DFT results

## Cu3PtO6 in #146
r²SCAN results
rms displacement along one axis at 298 K (Cu): 0.066 Å
rms displacement along one axis at 298 K (Pt): 0.056 Å
rms displacement along one axis at 298 K (O): 0.076 Å